Relaxed structures from a DFT study of Mg on Si's site at the Si core of the 90° Shockley partial in SiC (F-43m)

They can include metastable forms and reference structures, such as a clean host or a free molecule. Learned potentials proposed many of the starting structures, and made any amorphous part.

The defect in the dipole's cell (C288MgSi287, charge -2), relaxed in r2SCAN:
576
Lattice="15.0888 -15.1411 0.0158 16.9147 15.1411 -0.0209 0 0 12.3218" pbc="T T T"
Si 17.453 -12.285 0.011
C 12.056 -10.418 0.011
Si 13.838 -9.778 0.01
C 8.448 -7.875 0.018
C 13.828 -7.886 0.007
Si 15.61 -7.254 0.006
C 15.653 -5.365 0.005
C 20.93 -5.379 0.005
Si 22.701 -4.787 0.022
Si 17.436 -4.733 0.003
Si 6.589 -4.645 0.015
C 22.756 -2.9 0.023
C 27.842 -2.919 0.008
C 6.34 -2.833 0.018
C 12.225 -2.831 0.001
C 17.549 -2.844 0.001
Si 2.864 -2.197 0.013
Si 14.038 -2.206 0.002
C 2.599 -0.305 0.031
C 14.3 -0.318 0.003
Si 0.806 0.32 0.004
Si 6.019 0.402 0.009
C 16.278 2.209 -0.002
C 27.266 2.158 0.006
Si 18.077 2.842 -0.006
Si 29.043 2.83 -0.006
Si 12.813 2.884 -0.002
C 18.151 4.731 0.001
C 23.551 4.687 0.03
C 12.864 4.757 0.004
Si 25.354 5.344 0.006
Si 14.625 5.371 0.002
Si 19.948 5.356 0.005
C 9.339 7.24 -0.004
C 19.96 7.246 0.003
C 14.633 7.251 0.006
Si 11.102 7.847 0.019
Si 16.398 7.885 0
Si 21.752 7.892 0.008
C 11.08 9.712 0.047
C 16.357 9.772 -0.003
C 21.717 9.771 -0.001
Si 12.826 10.352 0.005
Si 18.124 10.409 -0.006
C 18.015 12.298 -0.014
Si 14.468 12.906 -0.017
Si 10.897 0.467 0.134
Si 23.545 2.764 0.066
Si 24.524 -2.324 0.17
C 25.056 -0.5 0.606
Si 8.772 0.495 1.139
C 26.589 -0.494 1.317
C 13.049 -12.938 1.547
C 14.738 -10.408 1.549
C 20.023 -10.354 1.535
Si 16.506 -9.771 1.547
C 11.137 -7.893 1.549
C 16.494 -7.885 1.545
C 21.775 -7.88 1.537
Si 12.933 -7.254 1.549
Si 23.545 -7.296 1.549
Si 18.262 -7.249 1.544
C 18.297 -5.367 1.543
C 7.563 -5.282 1.548
Si 20.07 -4.752 1.545
Si 14.777 -4.73 1.547
Si 9.411 -4.648 1.53
C 20.156 -2.867 1.539
C 14.897 -2.838 1.549
Si 5.585 -2.151 1.545
Si 16.703 -2.205 1.539
C 22.175 -0.38 1.489
C 16.942 -0.318 1.526
Si 18.762 0.312 1.498
Si 30.17 0.31 1.512
C 3.248 2.233 1.535
C 13.646 2.214 1.54
C 18.962 2.2 1.528
C 8.449 2.33 1.472
Si 15.42 2.845 1.539
Si 20.795 2.809 1.534
Si 4.97 2.916 1.515
Si 10.193 2.937 1.522
C 15.493 4.733 1.542
C 20.847 4.712 1.543
C 26.245 4.668 1.54
C 10.22 4.793 1.536
Si 6.694 5.4 1.505
Si 11.985 5.374 1.543
Si 17.272 5.367 1.54
C 17.287 7.257 1.541
Si 13.745 7.869 1.547
Si 19.069 7.893 1.54
C 13.71 9.747 1.549
C 19.032 9.785 1.538
Si 15.46 10.393 1.537
Si 20.818 10.439 1.532
C 15.363 12.279 1.526
Si 17.103 12.928 1.526
C 16.878 14.821 1.52
Si 14.812 -12.297 1.551
Si 11.134 -9.801 1.553
Si 7.552 -7.206 1.558
C 12.979 -5.358 1.551
C 23.543 -5.446 1.558
Si 25.292 -4.84 1.625
C 3.78 -2.808 1.576
C 9.575 -2.813 1.595
Si 21.928 -2.271 1.553
Si 26.965 -2.33 1.555
Si 11.352 -2.194 1.553
C 11.757 -0.315 1.591
C 5.306 -0.246 1.608
Si 3.473 0.342 1.565
Si 13.492 0.316 1.558
Si 26.269 2.733 1.553
Si 22.657 5.339 1.568
C 11.988 7.24 1.556
C 22.67 7.256 1.55
C 25.264 -2.996 1.714
C 24.384 2.11 1.657
Si 23.922 0.236 1.869
C 9.09 -0.276 2.887
Si 8.661 -2.126 3.01
C 29.272 -0.338 3.012
Si 21.343 0.272 3.018
Si 27.4 0.265 2.965
Si 7.576 2.946 3.009
C 7.575 4.805 3.042
C 15.708 -12.927 3.09
Si 17.46 -12.287 3.092
C 12.052 -10.426 3.09
C 17.392 -10.401 3.088
Si 13.835 -9.784 3.088
Si 19.147 -9.757 3.082
C 8.446 -7.882 3.097
C 13.829 -7.891 3.087
C 19.131 -7.883 3.084
Si 15.61 -7.257 3.085
Si 20.895 -7.274 3.079
Si 10.248 -7.237 3.095
C 15.655 -5.368 3.085
C 20.906 -5.415 3.084
C 10.281 -5.34 3.093
Si 22.671 -4.846 3.091
Si 12.095 -4.71 3.096
Si 17.436 -4.734 3.083
Si 6.663 -4.62 3.085
C 22.68 -3.019 3.088
C 27.844 -2.905 3.103
C 12.222 -2.813 3.118
C 17.546 -2.846 3.08
C 6.647 -2.666 3.083
Si 2.851 -2.199 3.094
Si 14.043 -2.2 3.1
Si 19.331 -2.222 3.077
C 2.608 -0.305 3.091
C 14.305 -0.311 3.112
C 19.551 -0.333 3.056
Si 0.817 0.321 3.072
Si 10.856 0.336 3.082
Si 16.104 0.321 3.085
C 11.014 2.234 3.058
C 16.286 2.211 3.077
C 21.659 2.159 3.097
C 27.241 2.163 3.066
C 5.816 2.358 3.064
Si 12.784 2.847 3.074
Si 18.085 2.842 3.073
Si 29.032 2.818 3.061
C 12.845 4.732 3.083
C 18.159 4.736 3.078
C 23.547 4.684 3.13
Si 25.354 5.337 3.087
Si 9.339 5.393 3.07
Si 14.615 5.358 3.081
Si 19.957 5.363 3.082
C 14.626 7.242 3.085
C 9.337 7.25 3.081
C 19.977 7.266 3.08
Si 11.105 7.842 3.101
Si 16.394 7.881 3.081
Si 21.775 7.916 3.083
C 11.089 9.697 3.129
C 16.354 9.768 3.078
C 21.763 9.834 3.075
Si 12.825 10.355 3.095
Si 18.121 10.407 3.075
C 18.007 12.295 3.073
Si 14.461 12.915 3.057
Si 6.003 0.499 3.201
Si 23.533 2.764 3.186
Si 24.359 -2.348 3.267
C 23.847 -0.513 3.731
Si 8.1 0.5 4.239
C 22.308 -0.501 4.404
C 26.731 -0.381 4.549
C 8.432 2.318 4.546
C 13.035 -12.942 4.623
Si 14.806 -12.303 4.628
C 14.734 -10.413 4.629
C 20.026 -10.361 4.63
Si 11.154 -9.785 4.633
Si 16.503 -9.775 4.627
C 11.15 -7.888 4.631
C 16.491 -7.889 4.626
C 21.776 -7.878 4.62
Si 12.942 -7.253 4.628
Si 18.259 -7.253 4.622
Si 23.546 -7.287 4.636
Si 7.55 -7.221 4.637
C 12.989 -5.362 4.628
C 18.293 -5.374 4.623
C 23.545 -5.43 4.644
C 7.555 -5.296 4.634
Si 20.064 -4.765 4.622
Si 9.38 -4.662 4.625
Si 14.786 -4.732 4.627
C 20.143 -2.891 4.619
C 3.803 -2.828 4.626
C 14.913 -2.844 4.63
C 9.415 -2.733 4.641
Si 21.911 -2.328 4.61
Si 26.958 -2.274 4.632
Si 16.711 -2.206 4.623
Si 5.586 -2.146 4.619
C 16.947 -0.318 4.621
Si 3.415 0.332 4.645
Si 13.433 0.333 4.645
Si 18.745 0.316 4.603
Si 30.149 0.307 4.572
C 3.249 2.23 4.621
C 13.636 2.219 4.62
C 18.951 2.207 4.617
Si 15.42 2.843 4.616
Si 20.776 2.824 4.621
Si 26.338 2.81 4.638
Si 4.977 2.907 4.617
Si 10.188 2.892 4.594
C 15.492 4.733 4.621
C 20.841 4.723 4.628
C 26.28 4.712 4.623
C 10.212 4.763 4.607
Si 22.65 5.349 4.649
Si 6.696 5.399 4.591
Si 11.98 5.363 4.625
Si 17.273 5.365 4.619
C 11.985 7.232 4.638
C 17.288 7.255 4.62
C 22.666 7.264 4.631
Si 13.745 7.863 4.627
Si 19.071 7.89 4.62
C 13.713 9.739 4.628
C 19.035 9.782 4.615
Si 15.459 10.394 4.617
Si 20.82 10.428 4.613
C 15.36 12.284 4.605
Si 17.102 12.93 4.606
C 16.879 14.823 4.586
Si 25.3 -4.829 4.683
C 25.277 -2.976 4.74
Si 11.311 -2.163 4.652
C 5.158 -0.281 4.678
C 11.579 -0.272 4.692
C 24.556 2.143 4.742
Si 24.988 0.261 4.954
C 7.823 -0.282 5.961
Si 21.516 0.263 6.049
Si 8.334 -2.14 6.098
C 19.641 -0.336 6.102
C 29.354 -0.341 6.127
Si 27.564 0.263 6.082
C 21.691 2.161 6.138
C 5.868 2.258 6.143
Si 7.585 2.928 6.098
C 7.575 4.79 6.125
Si 9.341 5.381 6.146
C 18.026 12.299 6.147
Si 14.465 12.906 6.144
C 15.705 -12.928 6.17
Si 17.457 -12.287 6.171
C 12.057 -10.424 6.172
C 17.392 -10.398 6.167
Si 13.839 -9.782 6.171
Si 19.146 -9.743 6.161
C 8.447 -7.878 6.18
C 13.832 -7.891 6.168
C 19.137 -7.867 6.162
Si 15.613 -7.257 6.167
Si 20.905 -7.253 6.16
Si 10.25 -7.24 6.167
C 15.658 -5.368 6.166
C 20.93 -5.379 6.165
C 10.285 -5.333 6.155
Si 22.701 -4.787 6.182
Si 6.61 -4.686 6.175
Si 12.102 -4.719 6.164
Si 17.44 -4.733 6.164
C 22.756 -2.9 6.184
C 27.84 -2.919 6.169
C 6.527 -2.799 6.17
C 12.216 -2.828 6.163
C 17.557 -2.844 6.161
Si 2.877 -2.195 6.174
Si 14.047 -2.203 6.164
Si 19.346 -2.22 6.152
C 2.607 -0.308 6.192
C 14.3 -0.316 6.163
Si 0.807 0.319 6.165
Si 16.094 0.321 6.151
Si 6.048 0.357 6.175
C 16.28 2.211 6.158
C 27.265 2.157 6.167
C 11.068 2.342 6.152
Si 18.079 2.844 6.155
Si 23.545 2.763 6.227
Si 29.043 2.826 6.155
Si 12.82 2.891 6.16
C 18.154 4.735 6.162
C 23.55 4.687 6.191
C 12.865 4.761 6.165
Si 25.354 5.339 6.167
Si 14.627 5.374 6.163
Si 19.951 5.36 6.166
C 9.338 7.239 6.157
C 14.635 7.253 6.167
C 19.967 7.256 6.164
Si 11.102 7.847 6.18
Si 16.4 7.887 6.161
Si 21.76 7.897 6.169
C 11.08 9.712 6.208
C 16.361 9.774 6.157
C 21.733 9.794 6.159
Si 12.825 10.352 6.167
Si 18.128 10.411 6.155
Si 24.524 -2.324 6.331
Si 10.91 0.492 6.298
C 25.055 -0.5 6.767
Si 8.808 0.498 7.337
C 26.588 -0.495 7.478
C 9.42 -2.725 7.596
C 8.444 2.32 7.622
C 13.049 -12.939 7.708
Si 14.812 -12.298 7.711
C 14.738 -10.409 7.71
C 20.026 -10.362 7.688
Si 11.136 -9.807 7.712
Si 16.506 -9.772 7.707
C 11.14 -7.901 7.704
C 16.495 -7.886 7.706
C 21.774 -7.878 7.695
Si 12.937 -7.258 7.707
Si 23.545 -7.296 7.71
Si 7.552 -7.218 7.724
Si 18.263 -7.249 7.703
C 12.984 -5.362 7.704
C 18.299 -5.367 7.704
C 23.543 -5.446 7.719
C 7.556 -5.291 7.713
Si 20.071 -4.752 7.706
Si 9.382 -4.656 7.675
Si 14.783 -4.732 7.705
C 20.158 -2.867 7.701
C 3.821 -2.809 7.719
C 14.908 -2.84 7.702
Si 21.929 -2.271 7.715
Si 26.964 -2.33 7.716
Si 11.353 -2.16 7.69
Si 16.71 -2.205 7.697
Si 5.621 -2.142 7.745
C 22.175 -0.379 7.65
C 16.945 -0.317 7.686
Si 3.477 0.341 7.724
Si 13.499 0.322 7.72
Si 18.764 0.313 7.659
Si 30.17 0.31 7.672
C 3.254 2.23 7.692
C 13.648 2.218 7.701
C 18.963 2.201 7.689
Si 26.269 2.732 7.714
Si 15.423 2.847 7.701
Si 20.796 2.81 7.695
Si 4.978 2.905 7.676
Si 10.195 2.939 7.686
C 15.495 4.736 7.703
C 20.848 4.713 7.704
C 26.245 4.667 7.701
C 10.217 4.793 7.698
Si 22.657 5.338 7.73
Si 6.693 5.404 7.665
Si 11.985 5.375 7.705
Si 17.274 5.369 7.702
C 11.987 7.24 7.717
C 17.29 7.26 7.702
C 22.67 7.258 7.712
Si 13.745 7.869 7.708
Si 19.073 7.895 7.703
C 13.711 9.747 7.709
C 19.039 9.789 7.698
Si 15.46 10.394 7.698
Si 20.826 10.438 7.701
C 15.362 12.279 7.683
Si 17.103 12.929 7.683
C 16.877 14.82 7.678
Si 25.291 -4.841 7.786
C 5.326 -0.253 7.771
C 11.759 -0.301 7.75
C 24.384 2.109 7.818
C 25.263 -2.996 7.876
Si 23.922 0.236 8.03
C 9.088 -0.267 9.065
Si 27.4 0.265 9.125
C 15.708 -12.927 9.249
C 17.392 -10.4 9.246
Si 13.836 -9.784 9.249
Si 19.147 -9.757 9.239
C 13.829 -7.891 9.247
C 19.131 -7.883 9.241
Si 15.611 -7.257 9.246
Si 20.895 -7.274 9.24
Si 10.248 -7.235 9.239
C 15.656 -5.368 9.245
C 20.907 -5.415 9.245
C 10.28 -5.336 9.218
Si 12.095 -4.708 9.242
Si 17.437 -4.734 9.243
C 12.227 -2.812 9.237
C 17.547 -2.846 9.241
Si 2.854 -2.198 9.249
Si 14.046 -2.2 9.241
Si 19.332 -2.222 9.238
Si 8.66 -2.118 9.207
C 2.606 -0.305 9.243
C 19.552 -0.333 9.217
C 29.273 -0.338 9.172
Si 0.817 0.321 9.229
Si 16.106 0.321 9.245
Si 21.343 0.272 9.179
C 11.016 2.236 9.219
C 16.287 2.211 9.238
C 27.241 2.163 9.226
C 5.811 2.364 9.228
Si 12.785 2.848 9.237
Si 18.086 2.842 9.234
Si 29.032 2.819 9.222
Si 7.571 2.952 9.169
C 12.845 4.733 9.244
C 18.159 4.736 9.239
C 7.572 4.812 9.196
Si 25.354 5.338 9.25
Si 9.338 5.395 9.234
Si 14.615 5.359 9.243
Si 19.958 5.363 9.245
C 14.627 7.242 9.246
C 9.337 7.252 9.242
C 19.977 7.267 9.242
Si 16.394 7.881 9.242
C 16.355 9.768 9.238
C 21.763 9.835 9.241
Si 18.122 10.408 9.236
C 18.009 12.295 9.22
Si 14.462 12.915 9.217
Si 17.46 -12.287 9.252
C 12.052 -10.426 9.25
C 8.447 -7.881 9.26
Si 22.671 -4.846 9.253
Si 6.664 -4.617 9.268
C 22.68 -3.019 9.25
C 27.845 -2.905 9.263
C 6.65 -2.665 9.268
C 14.308 -0.311 9.269
Si 10.859 0.338 9.258
C 21.659 2.159 9.257
Si 23.533 2.764 9.347
C 23.547 4.685 9.291
Si 11.105 7.843 9.263
Si 21.776 7.917 9.251
C 11.09 9.697 9.29
Si 12.825 10.356 9.255
Si 24.359 -2.348 9.428
Si 6.004 0.505 9.377
C 23.847 -0.513 9.892
Si 8.084 0.524 10.43
C 9.561 -2.804 10.645
C 22.307 -0.501 10.565
C 26.732 -0.381 10.71
Si 30.15 0.308 10.732
C 8.432 2.351 10.687
C 16.88 14.824 10.744
C 13.035 -12.941 10.784
Si 14.806 -12.302 10.789
C 14.734 -10.412 10.79
C 20.021 -10.35 10.786
Si 11.152 -9.779 10.791
Si 16.504 -9.775 10.788
C 11.147 -7.88 10.784
C 16.491 -7.887 10.787
C 21.777 -7.877 10.781
Si 18.26 -7.253 10.783
Si 23.546 -7.286 10.798
Si 7.551 -7.206 10.803
Si 12.939 -7.248 10.786
C 12.985 -5.358 10.782
C 18.292 -5.374 10.784
C 23.545 -5.429 10.805
C 7.561 -5.283 10.8
Si 20.063 -4.766 10.783
Si 25.301 -4.829 10.844
Si 14.781 -4.73 10.784
Si 9.404 -4.64 10.77
C 20.142 -2.891 10.782
C 3.77 -2.824 10.771
C 14.904 -2.842 10.783
Si 21.91 -2.328 10.772
Si 26.959 -2.273 10.793
Si 11.315 -2.19 10.786
Si 16.705 -2.206 10.782
Si 5.559 -2.148 10.823
C 5.137 -0.268 10.836
C 11.59 -0.284 10.848
C 16.946 -0.318 10.782
Si 3.407 0.336 10.803
Si 13.431 0.327 10.807
Si 18.744 0.316 10.764
C 3.24 2.235 10.78
C 13.636 2.215 10.78
C 18.95 2.206 10.778
Si 15.418 2.842 10.778
Si 20.776 2.824 10.782
Si 26.339 2.812 10.799
Si 4.965 2.922 10.779
Si 10.185 2.898 10.755
C 15.491 4.732 10.782
C 20.841 4.722 10.789
C 26.28 4.713 10.784
C 10.215 4.769 10.769
Si 6.696 5.399 10.753
Si 11.98 5.365 10.787
Si 17.272 5.364 10.781
Si 22.65 5.351 10.811
C 11.986 7.234 10.799
C 17.286 7.253 10.781
C 22.668 7.263 10.793
Si 13.745 7.864 10.788
Si 19.069 7.888 10.783
C 13.713 9.739 10.789
C 19.029 9.779 10.775
Si 15.46 10.394 10.777
Si 20.814 10.431 10.782
C 15.362 12.284 10.763
Si 17.104 12.93 10.762
C 25.278 -2.975 10.901
C 24.557 2.144 10.903
Si 24.988 0.262 11.115
C 7.734 -0.113 12.112
Si 21.515 0.263 12.21
Si 27.566 0.264 12.243
C 15.701 -12.927 12.332
C 17.392 -10.395 12.329
Si 19.145 -9.739 12.323
C 19.136 -7.865 12.324
Si 20.906 -7.254 12.322
Si 10.249 -7.231 12.326
C 10.292 -5.337 12.313
Si 12.098 -4.714 12.324
Si 19.342 -2.22 12.314
Mg 8.358 -2.142 12.265
C 19.639 -0.336 12.263
C 29.356 -0.341 12.288
Si 16.091 0.319 12.313
C 21.691 2.16 12.299
C 5.837 2.299 12.306
C 11.063 2.33 12.311
Si 7.577 2.92 12.259
C 7.574 4.79 12.287
Si 9.339 5.381 12.308
